1. NiMnZr$_{12}$Te$_{4}$ (P$\bar{6}$2m, hexagonal): PET-OMat-S (machine-learned potential) V/N 21.4 Å³ per atom
2. ordered Ba$_{0.5}$Sr$_{0.5}$F$_{2}$ (R$\bar{3}$m, rhombohedral): DFT-PBE lowest zone-center optical phonon frequency (negative if imaginary) 76.11 cm⁻¹
3. Bi$_{4}$Sb$_{4}$S$_{6}$Te$_{5}$Se (Pm, monoclinic): r2SCAN+D3(BJ) V/N 28.8 Å³ per atom
4. indium monosulfide (Pnnm, orthorhombic), (010) surface, 10.7 Å film: DFT-PBE electron work function 4.26 eV
5. TlLuAsCl (R3m, rhombohedral): DFT (LDA) direction-averaged optical dielectric constant 7.864, static refractive index n(0) averaged over directions 2.804
6. zinc-blende Si$_{0.5}$Ge$_{0.5}$, (110) surface, 5.9 Å film, hydrogen-capped: HSE06@PBE ionisation energy 5.05 eV
7. hexagonal gallium(III) phosphide, (11$\bar{2}$0) surface, 5.8 Å film: MS2 ionisation energy 5.91 eV [observed: GaP (F-43m): ionisation energy 6 eV (approximate)]
8. vanadium monoboride, slab cut parallel to the (001) plane, about 9 Å thick, with W for the outermost V: DFT-PBE electron work function 4.29 eV
9. disodium sulfide (Pnma, orthorhombic), Na$_{\mathrm{i}}^{0}$, 24-atom cell, S-rich: PBE+D3 (remark: doubtful: it includes the strain energy of another functional's geometry) energy of formation 3.87 eV
10. Bi4SSe3Te2 (C2/m), sheet, 1 layer: PBE+D4 computed band gap 0.82 eV
11. Cu2AlGaSe4 (I-4): PBE0+D3(BJ) computed band gap 2.21 eV [observed: CuAl0.5Ga0.5Se2 (alloy): band gap 2.21 eV (single crystal, 10 K, from A exciton series, wavelength-modulated reflectivity)]
12. MoWNbC$_{3}$ (Amm2, orthorhombic): DFT-PBE electronic density of states near the Fermi level (within about 0.2 eV) 0.493 states/eV per atom
13. Li2GaAlO4 (C2/m), (010) surface, 5.7 Å film: DFT-PBE ionisation energy 6.13 eV
14. Al$_{4}$AsPS$_{3}$ (P$\bar{6}$m2, hexagonal): PET-OMAD-S (machine-learned potential) V/N 19.1 Å³ per atom
15. Pt$_{3}$S$_{2}$Se$_{4}$ (C2/m, monoclinic): PBE+D3(BJ) (remark: doubtful) electronic density of states near the Fermi level (within about 0.2 eV) 0.178 states/eV per atom
16. SiGe$_{5}$ (I$\bar{4}$m2, tetragonal): MACE-MPA-0 (machine-learned potential) ΔH$_{f}$ 0.01 eV/atom